| Compound | Functional | Remark | Result |
|---|---|---|---|
| F/Cu(100) (single adatom) | r²SCAN+rVV10 | this method missed its lab check on barriers | lowest hopping diffusion barrier 0.021 eV |
| Sb/Ru(0001) (single adatom) | GGA-PBEsol | the same calculation in r2SCAN+rVV10 missed its lab check on barriers | lowest hopping diffusion barrier 0.159 eV |
| single molybdenum adatom on molybdenum (110) with palladium on a quarter of the top-layer lattice sites | RPBE | not checked against measurements; the added element's arrangement is assumed | lowest hopping diffusion barrier 1.201 eV; exchange diffusion barrier with a surface atom 0.909 eV |